First-principles data

Q: What does PBEsol on r2SCAN geometries give for the model's 50 O atoms bonded to three Hf in the amorphous HfO2 in a stack of non-crystalline HfO2 confined between the (001) faces of two TiN electrodes (remark: atoms' shifts narrowly missed their lab check; one small model of the interface; the stack has a lower, rebuilt form; the shift's zero is unsure by a few tenths of an eV)?
A: The average initial-state O 1s core-level shift relative to the mean line in amorphous HfO2 3 to 5.5 Å from the metal is -0.03 eV, the lower end of the range of initial-state O 1s XPS shifts relative to the mean line 3 to 5.5 Å away from the metal in amorphous HfO2 is -0.39 eV and the highest oxygen 1s core-level binding-energy shift (initial state) from the average over the amorphous HfO2 region 3 to 5.5 Å from the metal is 0.52 eV.

Q: What does optB88-vdW//rev-vdW-DF2 give for the reaction NiO(CH2CHCH2)* → NiO* + CH2CHCH2* on Ni(111) (remark: the same calculation in rev-vdW-DF2 missed its lab check)?
A: The activation barrier relative to the adsorbed reactant is 0.68 eV.

Task: estimate the PBEsol result for the band of the scissor of CH2 bonded to C and S (one mode per cell) at the reacting site after the step OH* + EtSH → SEt* + H2O on hydroxylated monoclinic HfO2(-111), with 2.3 terminal OH and 2.3 bridging OH per nm² (1.3 nm² cell) (remark: such values missed their lab check in r2SCAN+rVV10; the product may have lower forms).
Answer: harmonic vibrational frequency 1397 cm-1

Task: estimate the RPBE//rev-vdW-DF2 result for adsorbed CH3CHNCH3 on the Ru/Si-terminated (110) surface of CsCl-type RuSi (remark: the same calculation in rev-vdW-DF2 missed its lab check).
Answer: adsorption energy, with more negative values meaning stronger binding -0.19 eV and formation energy relative to CH4(g), NH3(g) and H2(g) 3.61 eV

Q: What does PBE0-D3(BJ)//ωB97X-D3(BJ) give for the gas-phase dissociative ionization e⁻ + InMe3(PMe3) → InMe2(PMe3) + CH3⁺ + 2 e⁻ (remark: not checked against measurements)?
A: The 0 K thermochemical threshold energy is 12.69 eV.

Q: What does r²SCAN give for Co on Al's site in Al3Ti (I4/mmm) (the 4d Al site, D022 structure) (remark: not checked against measurements; it's magnetic in only some functionals)?
A: The relative formation energy of Co (most stable site = 0) under extreme Al-rich conditions, at which a native defect forms at no energy cost is 1.81 eV, the relative formation energy of Co (most stable site = 0) under extreme Ti-rich conditions, at which a native defect forms at no energy cost is 0.00 eV and the ΔEf relative to the most stable Co site (midpoint chemical potentials) is 0.48 eV.

Task: estimate the LDA result for anatase TiO2 with 2 Er for Ti and 1 O vacancy in 12 formula units (lowest arrangement found, stress-free) (remark: the same calculation in r2SCAN+rVV10 missed its lab check; the rutile cell can't hold a distortion that may lower it; these methods wrongly put other TiO2 phases below rutile).
Answer: ΔE vs. rutile -40.7 meV per formula unit

Task: estimate the rev-vdW-DF2 result for atomic I adsorbed on Si-terminated C49-TiSi2(021) (axes a < c < b).
Answer: minimum adsorbate–surface I–Si distance 2.54 Å and minimum adsorbate–surface I–Ti distance 2.94 Å

Q: What does r2SCAN on r2SCAN+rVV10 geometries give for one H2O molecule in glassy Si4O5N2 (at one cell's bottleneck, in a ring of 6 Si, 3 N and 3 O atoms, centred 1.77 Å from the nearest atom of the undisturbed glass, closest contact H to N 1.87 Å) (remark: not checked against measurements; a learned potential made the glass; for the intact gas, which may also react with the glass)?
A: The ETS − E_gas for permeation (TS: highest point of the easiest path through the glass, gas: free-gas reference state) is 0.66 eV and the migration energy Em (deepest site to the peak of the lowest-barrier path across the glass) is 1.05 eV.

Task: estimate the rev-vdW-DF2//r2SCAN+rVV10 result for the reaction N-H* + SiMe3(NMe2) → N-SiMe2(NMe2)* + CH4 (first ligand exchange) on β-Si3N4(0001) with 6.0 NH2 and 6.0 NH per nm² (1.50 nm² cell) (remark: not checked against measurements).
Answer: adsorption energy before reaction (negative if bound) -0.50 eV, E(separated products) − E(separated reactants) -0.99 eV, overall reaction energy at the best site found, separated reactants to separated products -1.07 eV, reaction energy to the adsorbed product state, referenced to the separated reactants, before desorption -1.01 eV and E_des (product) 0.01 eV

Task: estimate the rev-vdW-DF2 on r2SCAN+rVV10 geometries result for the reaction Si-F + H2 → Si-H + HF of one molecule with one Si-F bond in amorphous silicon oxyfluoride (SiOF) whose F atomic fraction is 7% (represented by Si36F8O68) (at one 1.58 Å bond picked for a low product, with the attacked Si bonded to 1 F and 3 O, and the leaving F to 1 Si) (remark: not checked against measurements; the glass is a bond-switching model).
Answer: energy of the pre-reaction complex relative to the gas-phase molecule and the bare glass 0.11 eV

Task: estimate the r2SCAN with semicore states result for an O atom (bonded to 2 In, 1 Ga and 1 Zn at 1.82 to 2.17 Å) in amorphous oxide with a metal composition of In:Ga:Zn = 10:1:1 (defect-free, quenched sample 1) (remark: such values missed their lab check; a learned potential made the glass).
Answer: ¹⁷O quadrupole coupling constant (C_Q) -2.15 MHz

Q: What does PBEsol ΔSCF on r2SCAN geometries give for the N-O pair (NC–OC) in carbon (C) (Fd-3m) (charge +1, atom: N with 3 C at 1.46 Å, part of the defect) (remark: such values missed their lab check)?
A: The N 1s core-level binding energy shift relative to substitutional N on the C site in charge state +1 is -3.28 eV.

Q: What does transition-state theory on ωB97M-V//r2SCAN+rVV10 give for the reaction O-[C6H15Si]* + Ru(EtCp)2 → O-Ru(EtCp)* + [C6H15Si]EtCp (Ru(EtCp)2 = bis(ethylcyclopentadienyl)ruthenium) at a full inhibitor layer of butyl(dimethylamino)dimethylsilane (bound by SiMe2(nBu)(NMe2) + H* → SiC6H15* + C2H7N; 2.1 per nm²) on amorphous SiO2 with 4.1 OH per nm² (1.45 nm² cell, gas at 10 Pa) (remark: not checked against measurements; from a constrained structure, not a true saddle; one patch of a glass that a learned potential made; the slab has a lower form; with estimated vibrations)?
A: The log10 of the forward rate constant from the adsorbed state (s⁻¹) at 250 °C is -32.2.

Q: What does transition-state theory on HSE06-D3(BJ)//r2SCAN+rVV10 give for the reaction HfCl4 → HfCl3* + Cl* at a full inhibitor layer of (dimethylamino)trimethylsilane (bound by SiMe3(NMe2) + H* → SiC3H9* + C2H7N; 3.4 per nm²) on amorphous InGaZnO4 with 6.9 OH per nm² (1.16 nm² cell, gas at 10 Pa) (remark: not checked against measurements; from a constrained structure, not a true saddle; one patch of a glass that a learned potential made; the slab has a lower form; with estimated vibrations)?
A: The log10 of the forward rate constant from the adsorbed state (s⁻¹) at 250 °C is -2.7.

Task: estimate the HSE06 on r2SCAN geometries result for Si (Fd-3m) (in hydrostatic tension) (remark: not checked against measurements).
Answer: ideal hydrostatic tensile strength (estimated at the r2SCAN peak strain) 16.0 GPa

Q: What does HSE06//r2SCAN+rVV10 give for the reaction HCl(g) → HCl(surface, split or whole) on AlN(10-10), with one OH on each top Al and one H on each top N, after adsorbing 1.1 HCl per nm² (0.93 nm² cell) (remark: not checked against measurements; the starting surface has a lower form)?
A: The average reaction energy from zero to this coverage is -0.57 eV.

Q: What does B2GP-PLYP-D3(BJ)//ωB97X-D3(BJ) give for the electron-induced ionization and fragmentation of an isolated C2F5CH2OH molecule into a rearranged CF3CF2CH2⁺ ion and a neutral OH fragment (2 outgoing electrons) (parent molecule: 2,2,3,3,3-pentafluoro-1-propanol) (remark: this method's mean absolute error is over its lab check's limit)?
A: The 0 K thermochemical threshold energy is 12.03 eV.

Q: What does CCSD(T)//PBE0-D3(BJ) give for the gas-phase reaction YI2 → YI + I (remark: not checked against measurements)?
A: The bond-breaking enthalpy at 298 K is 333.2 kJ/mol.

Task: estimate the LC-ωPBE-D3(BJ)/SMD//B3LYP-D4 result for the aqueous cleavage of the In-As bond of InCl2(H2O)-AsH2 (a cluster model of InAs) by H3PO4 (3 further explicit waters, etchant at 1 mol/L, a path on which the metal first binds the new group) (remark: this method missed its lab check; the change with temperature is unreliable; the metal has fewer neighbors than in many solids, so may react far more easily than its film; the metal may hold too few waters; ωB97M-V's barriers on metals are below measured ones).
Answer: log10 of the reaction rate per bond in 1/s from the Eyring equation at 80 °C with 1 M etchant 5.0 and log10 of the reaction rate per bond in 1/s from the Eyring equation at 160 °C with 1 M etchant 4.4

Task: estimate the HSE06 result for an O vacancy near the interface of Hf0.5Zr0.5O2/SiO2 on Si(001) (0.1 Å into the amorphous SiO2 from interface 2, the first interface of SiO2 with Hf0.5Zr0.5O2, total charge +2, reaction: H in the O vacancy + H on a nearby anion → the vacancy + H2) (remark: one path at one site in one model; more than one step, with one saddle converged; not checked against measurements).
Answer: ETS − EIS 0.38 eV and barrier height for the reverse reaction 1.19 eV

Task: estimate the DD-r2SCAN result for a Na substitutional on Ga (NaGa) in wurtzite gallium nitride (P63mc) (net spin 3 μB at charge +1 and 2 μB at charge 0) (remark: the spin is unsure).
Answer: (+/0) CTL above the VBM 0.72 eV and (+/0) CTL below the CBM 2.97 eV

Q: What does r2SCAN+rVV10//rev-vdW-DF2 give for the process Ti(NH3)Br3(a) → Ti(HBr)(NH2)Br2(a) at the N/Ti-terminated TiN(100) surface (remark: this method puts whole depositions too far uphill)?
A: The reaction energy for separately adsorbed reactants and products is 1.32 eV.

Q: What does HSE06 on r2SCAN geometries give for an O atom (bonded to 4 In at 2.04 to 2.48 Å) in non-crystalline In2O3 (defect-free, quenched sample 2) (remark: such values missed their lab check; a learned potential made the glass)?
A: The ¹⁷O quadrupole coupling constant (C_Q) is 3.99 MHz.